- amorphous HfO2 on amorphous In3GaZn2O8, Hf atom (bonded to 6 O at 1.98 to 2.30 Å; 3.4 Å from the defect's centre; at the interface) at an O vacancy with added 2 H (charge +4; 0.7 Å into the amorphous HfO2 from the interface) in a stack: HSE06 (remark: one small model of the interface; includes a wider rearrangement of the stack; the passivant doesn't stay bonded at the defect) Hf IAO charge (ground state) 1.58 e
- Pca2_1 Hf0.5Zr0.5O2 (011) slab in vacuum (8 cation layers), 1:1 replacement of O with NH on both faces, 3 per face per 37 Å² cell, Hf and Zr occupying alternate planes, polar along c: r2SCAN+rVV10 (remark: not checked against measurements; it may have no barrier to the lower form; sensitive to the arrangement of H; only metastable) vacuum level offset ΔE_vac (positive polar face minus negative polar face) -0.63 eV